| formula | symmetry | system | method | result |
|---|---|---|---|---|
| GaIn₅P₃Sb₃ | Pmm2, orthorhombic | - | r²SCAN | volume per atom 29.2 Å^3/atom |
| Ca2Rh6B | Fm-3m | neutral B vacancy, 36-atom cell, from the pure elements | PBEsol | defect formation energy 2.71 eV |